Calculated properties

At the scalar-relativistic r2SCAN level, an isolated pair of neutral Ta and Pb atoms (lowest electronic state found, relative to the separate atoms) (remark: not checked against measurements; lacks spin-orbit coupling, which matters here) shows an E_int at R = 1.2 Å of 143.9 eV, an E_int at R = 1.3 Å of 94.95 eV, an E_int at R = 1.4 Å of 62.81 eV, an E_int at R = 1.5 Å of 41.48 eV, an E_int at R = 1.6 Å of 27.24 eV and an E_int at R = 1.8 Å of 10.89 eV. According to scalar-relativistic CCSD(T), a neutral La atom interacting with a neutral Re atom in vacuum (lowest state found, referenced to the free atoms) (remark: not checked against measurements; lacks spin-orbit coupling, which matters here) has an E_int at R = 1.8 Å of 2.830 eV and an E_int at R = 2 Å of -1.431 eV. According to scalar-relativistic CCSD(T), a neutral Ta atom interacting with a neutral Hg atom in vacuum (lowest state found, referenced to the free atoms) (remark: not checked against measurements; lacks spin-orbit coupling, which matters here) has an E_int at R = 1.2 Å of 130.0 eV, an E_int at R = 1.3 Å of 84.98 eV, an E_int at R = 1.4 Å of 56.33 eV, an E_int at R = 1.5 Å of 37.76 eV, an E_int at R = 1.6 Å of 25.51 eV and an E_int at R = 1.8 Å of 11.72 eV. According to scalar-relativistic r2SCAN, a neutral Hf atom interacting with a neutral Hg atom in vacuum (lowest state found, referenced to the free atoms) (remark: not checked against measurements; lacks spin-orbit coupling, which matters here) has an E_int at R = 1.8 Å of 11.04 eV, an E_int at R = 2 Å of 4.830 eV, an E_int at R = 2.2 Å of 1.801 eV, an E_int at R = 2.4 Å of 0.425 eV, an E_int at R = 2.6 Å of -0.148 eV and an E_int at R = 2.8 Å of -0.337 eV.